First-principles data

| Crystal | Case | Functional | Remark | Result |
|---|---|---|---|---|
| the reaction CH2CHC(O)CHCHCCH* → CHCHC(O)CHCHCCH* + H* on Mo(110) | - | harmonic transition-state theory on optB88-vdW//rev-vdW-DF2 | the same calculation in rev-vdW-DF2 missed its lab check on barriers | log₁₀ of the forward rate constant k$_f$ (s⁻¹) at 200 °C 7.2; log₁₀ of the forward rate constant k$_f$ (s⁻¹) at 300 °C 8.2; log₁₀ of the forward rate constant k$_f$ (s⁻¹) at 400 °C 8.9; log10 of the reverse rate constant in s⁻¹ at 300 °C, per site at unit coverages 2.6; log10 of the reactive uptake coefficient per gas-surface collision at T = 300 °C 0.0 |
| reaction HCOOH* → HCO* + OH* on Ru(0001) precovered with 1.9 (Cp) per nm² | surface cell area 1.59 nm² | rev-vdW-DF2 | a reactant or product has no intact minimum | C-O separation at the saddle point for the dissociating bond 1.89 angstrom; transition-state imaginary-mode wavenumber with immobile slab atoms, sign dropped 279 1/cm; Q$_{ads}$^TS (Bader, net) -0.82 e; zero-point energy contribution to the forward activation barrier -0.03 eV |
| lithium- and titanium-codoped wurtzite AlN, with 4.17% and 8.33% of cation sites occupied, respectively | cell and ions relaxed to zero stress, single Al$_{42}$Ti$_4$Li$_2$N$_{48}$ SQS cell | r2SCAN+rVV10 | - | stiffened longitudinal acoustic velocity along c 10.36 km/s |
| MgO(100) (clean surface) | C atom (bonded to H and 2 C) of intact adsorbed acetylacetone (enol), surface coverage 0.71 nm⁻² | PBEsol ΔSCF on r2SCAN+rVV10 geometries | not checked against measurements; at best metastable, as a reacted form is lower; less sure, as electrons probably drifted into a level that the hole pulls down | C 1s binding energy shift relative to C bonded to H and 2 C in gas-phase acetylacetone -0.23 eV |